DFT results

compound  space group  method  result
Ti5Co3  P4/mmm  DFT (PBEsol)  mean density of states in a window of roughly ±0.2 eV centred on E<sub>F</sub> 0.878 states/eV per atom; spin polarization around the Fermi energy -0.01 %; maximum spin magnetic moment on a single atom 0.409 μB
Ti2Rh  I4/mmm  WC  mean density of states in a window of roughly ±0.2 eV centred on E<sub>F</sub> 0.495 states/eV per atom; mean Fermi velocity ⟨v<sub>F</sub>⟩ 3.960 10⁵ m/s
Nb4CdC2As  P-6m2  BEEF-vdW  mean density of states in a window of roughly ±0.2 eV centred on E<sub>F</sub> 0.362 states/eV per atom
SbGa<sub>2</sub>NAs<sub>2</sub>  Imm2  vdW-DF2  mean density of states in a window of roughly ±0.2 eV centred on E<sub>F</sub> 0.337 states/eV per atom